Calculated properties

Calculations on tetragonal CrSn2O6 [P42/mnm, #136] (uniaxial strain ∥ [110]: -2.4%, transverse dimensions constant) with v2-sregTM yield a net spin moment of 0.22 μ_B/atom.
With rev-vdW-DF2, we obtain for Bi4As2Se3 [P-3m1] (-0.75% uniaxial strain along [1-100]) an E(ε) − E(0) of 0.366 meV/atom and a uniaxial stress σ (positive in tension) of -0.542 GPa.